compound & case & functional & remark & result \\
\hline
rearranged form of amorphous Al2O3 with F & one impact of a neutral 25 eV Ar atom, incident along the normal, on a line that passes 0.41 Å from Al 1.6 Å below the top and 1.94 Å from O 0.8 Å below the top, slab at 0 K & r²SCAN molecular dynamics & not checked against measurements; one trajectory, not a mean; a learned potential made the glass & exit energy of the reflected Ar 1.51 eV; E$_{f}$/E$_{i}$ of the scattered Ar 6.0 %; θ$_{out}$ of reflected Ar w.r.t. the surface normal 40 °; angle between the incoming and outgoing velocity vectors of the reflected argon 140 ° \\
clean W(110) surface & one impact of a neutral 50 eV Ar atom, incident axis tilted 55° from the surface normal, two top-layer W atoms 1.28 and 1.59 Å off axis, slab T = 0 K & r²SCAN molecular dynamics & one trajectory, not a mean & exit energy of the reflected Ar 44.95 eV; E$_{f}$/E$_{i}$ of the scattered Ar 89.9 %; θ$_{out}$ of reflected Ar w.r.t. the surface normal 69 °; angle between the incoming and outgoing velocity vectors of the reflected argon 56 ° \\
fluorinated monoclinic HfO2(-111), with 18.3 F per nm² & one impact of a neutral 75 eV Ar atom, incident along the normal, aimed at a point 0.1 Å from the highest Hf atom, on a line that passes 0.54 Å from F 1.8 Å above the top and 0.10 Å from Hf at the top, slab at 0 K & r²SCAN molecular dynamics & not checked against measurements; one trajectory, not a mean & exit energy of the reflected Ar 17.08 eV; E$_{f}$/E$_{i}$ of the scattered Ar 22.8 %; kinetic energy of the F ejected from the front 12.35 eV; exit angle of the F ejected from the front (from the normal) 51 degrees; θ$_{out}$ of reflected Ar w.r.t. the surface normal 58 °; angle between the incoming and outgoing velocity vectors of the reflected argon 122 ° \\
clean Mo(110) surface & one impact of a neutral 50 eV Ar atom, incident along the normal, aimed at a point 0.1 Å from the middle of the widest gap between the top atoms, trajectory axis 1.56 Å from a surface-top Mo and 1.72 Å from another surface-top Mo, slab temperature 0 K & r²SCAN molecular dynamics & one trajectory, not a mean & exit energy of the reflected Ar 3.00 eV; E$_{f}$/E$_{i}$ of the scattered Ar 6.0 %; θ$_{out}$ of reflected Ar w.r.t. the surface normal 23 °; angle between the incoming and outgoing velocity vectors of the reflected argon 157 ° \\
β-Si$_{3}$N$_{4}$(0001) (6.0 NH$_{2}$, 6.0 NH per nm²) after NH$_{2}$ → Cl exchange at 6.0 per nm² & one impact of a neutral 50 eV Ar atom, normal incidence, impact parameter 0.08 Å to H (0.7 Å above the top) and 0.49 Å to N (0.1 Å below the top), slab at 0 K & r²SCAN molecular dynamics & not checked against measurements; one trajectory, not a mean & exit energy of the reflected Ar 4.40 eV; E$_{f}$/E$_{i}$ of the scattered Ar 8.8 %; kinetic energy of the H ejected from the front 4.34 eV; exit angle of the H ejected from the front (from the normal) 8 degrees; θ$_{out}$ of reflected Ar w.r.t. the surface normal 6 °; angle between the incoming and outgoing velocity vectors of the reflected argon 174 ° \\
dimerized Si$_{0.5}$Ge$_{0.5}$(100) (2×1) with one Cl adsorbed on every dimer atom & one impact of a neutral 50 eV Ar atom, normal incidence (polar angle 0°), impact parameter 0.1 Å to the highest atom (Cl), 0.10 Å to Cl 2.0 Å above the top and 0.75 Å to Ge at the top, slab temperature 0 K & r²SCAN molecular dynamics & not checked against measurements; the slab is thin for this impact; one trajectory, not a mean & exit energy of the reflected Ar 1.42 eV; E$_{f}$/E$_{i}$ of the scattered Ar 2.8 %; θ$_{out}$ of reflected Ar w.r.t. the surface normal 43 °; angle between the incoming and outgoing velocity vectors of the reflected argon 137 ° \\